Computed values

crystal & case & method & result \\
\hline
second transition state in the aqueous cleavage of the Si-O bond of Si(OH)-O at a bridgehead of the cage Si(OSiH2O)3SiH (a cluster model of SiO2) by H3PO4 & 3 further explicit waters, etchant at 1 mol/L, associative path; at this point: Si-O breaks and H transfer & B3LYP-D4/C-PCM & Si-O distance (bond to the leaving group) 1.913 Å; magnitude of the imaginary frequency 558 cm-1 \\
aqueous-phase SiH2(OH)-OSiH3 & reactant state, dash marks the bond to be attacked & B3LYP-D4/C-PCM & Si-O distance (bond to the leaving group) 1.636 Å \\